Q: What does rev-vdW-DF2 give for Al(Me-amd)Cl adsorbed on Al/Ru-terminated RuAl(110) (Me-amd: N,N'-dimethylacetamidinate)?
A: The net atoms-in-molecules (AIM) charge of the adsorbate is 0.54 e, the work function change upon adsorption at one adsorbate per 1.01 nm² is -0.62 eV and the highest harmonic wavenumber of the adsorbate is 3047 cm⁻¹.

Q: What does DFT-PBEsol give for B at the coincidence interface of Ru(0001) with TiN(001) (one solute atom per 1.01 nm², matched at 16:11 surface cells, rotated by 4.3°, TiN strained by 3.1% and -0.2%) (remark: the same calculation in r2SCAN missed its lab check; an idealized interface, with no sites tried inside the TiN)?
A: The free-surface minus interface segregation energy per solute atom (Rice-Wang, negative = embrittling), with the solute on the TiN fracture surface is 2.26 eV.

Q: What does PBEsol (partly with r2SCAN force constants) + T-matrix and Boltzmann transport give for a substitutional Mn dopant in germanium (neutral charge state, spin magnetic moment 3 μB) (remark: the same calculation in r2SCAN missed its lab check; leaves out scattering by the defect's spin or reorientation; from a small supercell, whose images affect the defect strongly; the host's gap nearly or wholly closes in this functional)?
A: The defect concentration giving ΔκL/κL,0 = −10% at room temperature is 3.8e+18 cm^-3 and the defect concentration giving ΔκL/κL,0 = −50% at room temperature is 8.3e+19 cm^-3.

Task: estimate the DFT-r2SCAN result for an In atom (with a share of the trapped electrons; neighbours O at 2.05, 2.16, 2.27 and 2.29 Å; nearest metal Ga at 2.57 Å; 3.15 Å from the defect) at interstitial H (charge -1; as a hydroxyl; nearest metals Ga at 2.3 Å, Zn at 2.5 Å, Zn at 2.8 Å, Ga at 2.9 Å and In at 2.9 Å) in amorphous 2:3:1 indium-gallium-zinc oxide (remark: such values missed their lab check, which had only other elements; a learned potential made the glass; it may ionize in a larger cell; metals trap two of the electrons, and in HSE06 such forms are almost never as stable as charge +1).
Answer: QCC C_Q for In-115 -396 MHz and electric field gradient asymmetry parameter 0.36

Q: What does DFT-PBEsol give for a cluster of 5 cobalt atoms on hydroxylated monoclinic HfO2(-111) with 2.3 terminal OH per nm² and 2.3 bridging OH per nm² (most stable cluster geometry obtained, surface reaction not included) (remark: the same calculation in r2SCAN+rVV10 missed its lab check; rests on an intact structure that is metastable against reacting with the surface)?
A: The E_frag (3 + 2 atoms, fragments adsorbed) is 2.19 eV.

Task: estimate the r2SCAN-D4//ωB97X-D3(BJ) result for the gas-phase ion-pair formation e⁻ + MgCp2(OH2) → MgCp2⁻ + H2O⁺ + e⁻ (remark: not checked against measurements).
Answer: thermochemical threshold at 0 K 12.87 eV

Task: estimate the DFT-PBEsol result for B3-type ZnO:Ti with cation-site occupancies of 4.17% Ti and 4.17% compensating vacancies (zero stress, one Zn44Ti2O48 special quasirandom structure (SQS)) (remark: not checked against measurements).
Answer: a-axis lattice constant 4.552 Å

Task: estimate the rev-vdW-DF2//r2SCAN+rVV10 result for the reaction HBr(g) → Br(surface) + 1/2 H2(g) on Br-covered InP(110) at a coverage of 12.2 Br atoms/nm², starting from the clean surface (lateral cell area of 1.47 nm²) (remark: r2SCAN+rVV10 missed its lab check on metals; a rebuilt layer, which a real surface needn't reach).
Answer: mean differential reaction energy over the range from zero to this coverage -0.84 eV

Task: estimate the r2SCAN+rVV10 result for the initially bare (100) surface of ZrN after N→O exchange of 1.2 per nm² (lateral cell area of 0.84 nm²).
Answer: work function 2.33 eV and work-function difference, modified minus unmodified surface 0.04 eV

Task: estimate the HSE06//r2SCAN+rVV10 result for initially bare wurtzite ZnO(10-10), after replacing 3.0 O per nm² by 2 Br each (1.34 nm² cell) (remark: a rebuilt layer, which a real surface needn't reach).
Answer: valence band edge of the top half of the slab, referenced to the vacuum level -7.22 eV and conduction band edge of the slab's upper half on the absolute (vacuum) scale -4.56 eV

Q: What does DFT-r2SCAN give for an O atom (bonded to 1 In, 1 Ga and 1 Zn at 1.81 to 2.13 Å) in amorphous In-Ga-Zn oxide (In:Ga:Zn = 1:1:4) (defect-free, quenched sample 5) (remark: such values missed their lab check; a learned potential made the glass)?
A: The electric quadrupole coupling constant C_Q of the O-17 nucleus is 4.80 MHz and the electric field gradient asymmetry parameter is 0.39.

Task: estimate the RPBE on r2SCAN geometries result for a Ca dopant on an Al site in Mo3Al (space group Pm-3n) (chemical potentials bounded by the elemental phases or spontaneous vacancy formation, competing compounds not considered) (remark: not checked against measurements).
Answer: Ca impurity formation energy in the Mo-rich limit, referenced to bulk Ca 3.81 eV and Ca impurity formation energy in the Al-rich limit, referenced to bulk Ca 4.73 eV